Computed values

r²SCAN with HSE06 band edges run on Ca5Si2O8(CO3) (space group P21/c), N on O's site, site 4e at 0.26 0.7 0.21, in the growth that favours it most (remark: further charges may be stable) finished: energy of defect formation with the Fermi level at the gap centre = 1.48 eV